DFT results

Within HSE06, a vacant nitrogen site next to a magnesium atom occupying a boron lattice site in zinc-blende boron nitride (charge +1, spin 1/2, about C3v symmetry, nucleus: B with 4 N at 1.54 to 1.61 Å, 2.36 Å from the atom with the most spin, mean of 3 alike) (remark: in a test radical the isotropic part was over 25% off the all-electron value) is found to have a smallest-magnitude ¹¹B A-tensor principal component of 2.57 MHz, an intermediate-magnitude principal value of the ¹¹B hyperfine tensor of 2.75 MHz, a ¹¹B principal hyperfine component A_zz (largest in magnitude) of 5.22 MHz and a core polarisation term of the ¹¹B isotropic HFCC of -0.44 MHz.